Calculated properties

Crystal, Symmetry, System, Functional, Remark, Result
β-Si3N4, P63/m, "Cr on Si's site, charge +1, spin 1/2, about Cs symmetry, nucleus: N with 2 Si at 1.76 to 1.77 Å and 1 Cr at 1.77 Å, 1.77 Å from the atom with the most spin, mean of 3 alike", PBEsol on HSE06 geometries, -, isotropic part of the nitrogen-14 hyperfine tensor -5.78 MHz; ¹⁴N anisotropic hyperfine constant b (A∥ = a + 2b) -2.02 MHz; CQ(¹⁴N) -0.48 MHz; net unpaired spin inside the atomic Voronoi polyhedron -0.021 electrons
sinoite (Si2N2O), -, "N_O, charge 0, spin 1/2, about Cs symmetry, nucleus: N with 2 Si at 1.70 Å, part of the defect and with the most spin", r2SCAN on HSE06 geometries, in a test radical the isotropic part was over 25% off the all-electron value, isotropic part of the nitrogen-14 hyperfine tensor 48.1 MHz; ¹⁴N anisotropic hyperfine constant b (A∥ = a + 2b) 37.0 MHz